DFT results

ZnSiO3 in Cmme (compare: mixture) was studied in PBEsol against the same mixture, where its PBEsol decomposition energy ΔE_decomp (compound minus competing-phase mixture) equals 40 meV per atom.
Within HSE06 hybrid DFT, Sr3ZrAs2S2 in R-3m is found to have an enthalpy of formation of -1.8 eV/atom.
Within r2SCAN meta-GGA, SrPd2Sn2 in I4/mmm is found to have a computed band gap of 0.0 eV.
Within HSEsol, KAg2NbS4 in Ama2 is found to have a cell volume per atom of 28 Å^3/atom.
Within r2SCAN meta-GGA, TiVSb in P4/nmm is found to have a net magnetic moment μ of 0.0 μB per atom.
Within r2SCAN meta-GGA, NaGeB3 in Cm is found to have a computed Eg^dir of 2.23 eV.
Within r²SCAN+D4, NO2 in P-1 is found to have an enthalpy of formation of -0.1 eV/atom.
Cs3TlF6 in Fm-3m was studied in HSE06 hybrid DFT, where its enthalpy of formation equals -2.5 eV/atom.